Calculated properties

When a freestanding 1.07-nm-thick (100)-oriented thin film of Cu in Fm$\bar{3}$m, #225 (thickness: 6 atomic layers, adsorbate: H (ordered, top side only), coverage: 7.8 atoms/nm²) is calculated with PBEsol on rescaled r2SCAN geometries (remark: not checked against measurements), the [E(slab + n H) − E(slab) − (n/2) E(H$_{2}$)]/n without ZPE is -0.32 eV. We ran RPBE on rescaled r2SCAN geometries on a freestanding 0.68-nm-thick (110)-oriented thin film of Ir in Fm$\bar{3}$m, #225 (thickness: 5 atomic layers, adsorbate: H (ordered, top side only), coverage: 9.5 atoms/nm²) (remark: not checked against measurements) and found that its [E(slab + n H) − E(slab) − (n/2) E(H$_{2}$)]/n without ZPE is -0.42 eV. We ran DFT-r2SCAN on a freestanding 1.06-nm-thick (110)-oriented thin film of IrAl in Pm$\bar{3}$m, #221 (thickness: 5 atomic layers, adsorbate: H (ordered, top side only), coverage: 7.9 atoms/nm²) (remark: not checked against measurements) and found that its [E(slab + n H) − E(slab) − (n/2) E(H$_{2}$)]/n without ZPE is -0.71 eV. We ran RPBE on rescaled r2SCAN geometries on a freestanding 1.12-nm-thick (110)-oriented thin film of Mo in Im$\bar{3}$m, #229 (thickness: 5 atomic layers, adsorbate: H (ordered, top side only), coverage: 7.1 atoms/nm²) (remark: not checked against measurements) and found that its [E(slab + n H) − E(slab) − (n/2) E(H$_{2}$)]/n without ZPE is -0.60 eV. When a free-standing 0.64 nm thick (0001) film of Ru in P63/mmc (3 atomic layers, with 7.9 H atoms/nm² adsorbed in an ordered layer on the top face) is calculated with PBEsol on rescaled r2SCAN geometries (remark: not checked against measurements), the [E(slab + n H) − E(slab) − (n/2) E(H$_{2}$)]/n without ZPE is -0.71 eV. When a freestanding 0.72-nm-thick (100)-oriented thin film of NiAl in Pm$\bar{3}$m, #221 (5 atomic planes, Al termination on each side, ordered H adsorption on the top surface at 6.1 atoms nm⁻²) is calculated with DFT-r2SCAN (remark: not checked against measurements), the [E(slab + n H) − E(slab) − (n/2) E(H$_{2}$)]/n without ZPE is -0.52 eV. We ran DFT-r2SCAN on a freestanding 2.95-nm-thick (110)-oriented thin film of RuAl in Pm$\bar{3}$m, #221 (thickness: 14 atomic layers, adsorbate: H (ordered, top side only), coverage: 7.9 atoms/nm²) (remark: not checked against measurements; for the clean film: magnetic here, unlike the bulk, perhaps spuriously) and found that its [E(slab + n H) − E(slab) − (n/2) E(H$_{2}$)]/n without ZPE is -0.79 eV. When a freestanding 1.17-nm-thick (001)-oriented thin film of MoSi$_{2}$ in I4/mmm, #139 (9 atomic layers, Si termination top and bottom, bulk-truncated d$_{12}$(Si–Mo) = 1.29 Å, ordered H adatoms (9.7 nm⁻²) on the top face only) is calculated with RPBE on rescaled r2SCAN geometries (remark: not checked against measurements), the [E(slab + n H) − E(slab) − (n/2) E(H$_{2}$)]/n without ZPE is -0.44 eV.